First-principles data

crystal  space group  case  method  remark  result
V7Rh  I4/mmm, #139  Zr_V (next to 1 Rh and 13 V), on 1 of 28 sublattice sites  PBEsol  -  DOS near E_F (about ±0.4 eV) 1.022 states/eV per atom
Co2Pt3NiCu2  P-1  -  r²SCAN  -  DOS near E_F (about ±0.4 eV) 0.721 states/eV per atom; spin polarisation in the vicinity of the Fermi level -55.21 %; highest spin magnetic moment among all atomic sites 2.089 Bohr magnetons
Zr6RhSb2  P31m, #157  -  HSE06  -  DOS near E_F (about ±0.4 eV) 0.562 states/eV per atom
NbAu2  P6/mmm, #191  Re_Au, 5.56% Re substitution  PBEsol  -  DOS near E_F (about ±0.4 eV) 0.442 states/eV per atom
YbRu2Si2  I4/mmm, #139  V_Ru⁰, 25-atom host supercell  HSE06  doubtful  DOS near E_F (about ±0.4 eV) 0.420 states/eV per atom
TiMo2TaSi4  Pmm2, #25  vanadium atom occupying a Mo lattice site (next to 2 Mo, 6 Si and 4 Ta), on 1 of 8 sublattice sites  HSE06  -  DOS near E_F (about ±0.4 eV) 0.355 states/eV per atom
NiAg8  I4/mmm, #139  -  LDA  -  DOS near E_F (about ±0.4 eV) 0.446 states/eV per atom
In2Ag2Au2BiSb  Amm2, #38  -  HSE06  -  DOS near E_F (about ±0.4 eV) 0.336 states/eV per atom
NiV2Se4  P-1  -  AM05  doubtful: the average over energy may be far from the value at the Fermi level itself, and can even change the other way  DOS near E_F (about ±0.4 eV) 0.809 states/eV per atom
IrO2  P42/mnm  Cd substituting for Ir, 1 in 8  OFR2  -  DOS near E_F (about ±0.4 eV) 0.537 states/eV per atom
TaW2CN2  P3m1, #156  V_N⁰ (next to 3 Ta and 3 W), 24-atom host supercell  LAK  -  DOS near E_F (about ±0.4 eV) 0.271 states/eV per atom
Fe4Pt3Ni5  Pm  -  r²SCAN  -  DOS near E_F (about ±0.4 eV) 0.744 states/eV per atom; spin polarisation in the vicinity of the Fermi level -61.74 %; highest spin magnetic moment among all atomic sites 3.192 Bohr magnetons
LaNiP  P63/mmc  Pd substituting for Ni, 1 in 12  GAM  -  DOS near E_F (about ±0.4 eV) 0.689 states/eV per atom
Hf4MnRh3  P4/mmm, #123  Pt_Rh (next to 8 Hf and 6 Rh), on 1 of 12 sublattice sites  HSE06  -  DOS near E_F (about ±0.4 eV) 0.523 states/eV per atom
CaCuSn  P4/nmm, #129  Ni_Cu, on 1 of 8 sublattice sites  LDA  -  DOS near E_F (about ±0.4 eV) 0.528 states/eV per atom
Cd2Ir2AlSn3  Cm, #8  -  PBEsol  -  DOS near E_F (about ±0.4 eV) 0.332 states/eV per atom; ΔH_mix relative to CdIrSn2 (Cmcm) and CdIrAl2 (Cmcm) -3.768 meV/atom
Sr8ZnAg  Cmmm  -  LDA  -  DOS near E_F (about ±0.4 eV) 1.119 states/eV per atom
Zr2CuSi4  Cmcm, #63  -  r²SCAN  -  DOS near E_F (about ±0.4 eV) 0.265 states/eV per atom
Sr2Pd4Zn5  Fmmm, #69  -  r²SCAN  -  DOS near E_F (about ±0.4 eV) 0.341 states/eV per atom
Ca2RhAl3  P63/mmc  -  PBEsol  -  DOS near E_F (about ±0.4 eV) 0.507 states/eV per atom; polycrystalline shear modulus in the Voigt-Reuss-Hill approximation 50.10 GPa; polycrystalline Young's modulus (Hill) 123.5 GPa; elastic constant C11 129.1 GPa; elastic constant C12 41.42 GPa; elastic constant C13 46.75 GPa
Rh4Co  I4/m, #87  Co_Rh⁰, 30-atom host supercell  BEEF-vdW  -  DOS near E_F (about ±0.4 eV) 1.431 states/eV per atom; spin polarisation in the vicinity of the Fermi level -4.27 %; total spin moment m_s of the cell 15.58 Bohr magnetons; highest spin magnetic moment among all atomic sites 1.720 Bohr magnetons
BaAu2GaAl  I-4m2, #119  -  r²SCAN  -  DOS near E_F (about ±0.4 eV) 0.484 states/eV per atom
Y3Pd2Cu  P-3m1  Li substituting for Pd (site 3 of 3), 1 in 12  r²SCAN  -  DOS near E_F (about ±0.4 eV) 0.633 states/eV per atom
HfZr2PtTe8  P3m1, #156  -  HSE06+D3(BJ)  -  DOS near E_F (about ±0.4 eV) 0.188 states/eV per atom
Ta10CuPd  P-1, #2  -  HSE12s  -  DOS near E_F (about ±0.4 eV) 0.641 states/eV per atom; ΔH_mix relative to Ta5Cu (C2/m) and Ta5Pd (C2/m) 0.421 meV/atom
LuAuIn  P31m, #157  Ga_Au (next to 3 In and 6 Lu), on 1 of 9 sublattice sites  PBEsol  -  DOS near E_F (about ±0.4 eV) 0.349 states/eV per atom
trivanadium tetrasulfide (V3S4)  P63/m, #176  Sn_V, on 1 of 12 sublattice sites  PBEsol  -  DOS near E_F (about ±0.4 eV) 0.581 states/eV per atom
Pd8GaGe2  Immm, #71  Cd_Pd (next to 2 Ga, 2 Ge and 7 Pd), 6.25% Cd substitution  PBEsol  -  DOS near E_F (about ±0.4 eV) 0.320 states/eV per atom
In4NPAs2  P-42m, #111  S_As, on 1 of 8 sublattice sites  r2SCAN+SOC  -  DOS near E_F (about ±0.4 eV) 0.091 states/eV per atom
Sc5Rh6Ga  Immm, #71  -  r²SCAN  -  DOS near E_F (about ±0.4 eV) 0.303 states/eV per atom
Sr3PtSn3  P-1, #2  -  TASK  -  DOS near E_F (about ±0.4 eV) 0.350 states/eV per atom
TiV2Cr  P4/mmm, #123  -  r²SCAN  -  DOS near E_F (about ±0.4 eV) 1.345 states/eV per atom